At the DFT (r2SCAN) level, Cs2TlPI6 (Fm-3m) shows a net magnetic moment μ of 0.00 μ_B/atom.

According to DFT (r2SCAN), Chevrel-phase TlMo6Se8 has a net magnetic moment μ of 0.00 μ_B/atom.

According to DFT (r2SCAN), intermetallic KPtAu (No. 74) has a net magnetic moment μ of 0.00 μ_B/atom.

According to DFT (r2SCAN), lanthanum bismuth antimonide (LaBiSb4) (No. 11) has a net magnetic moment μ of 0.00 μ_B/atom.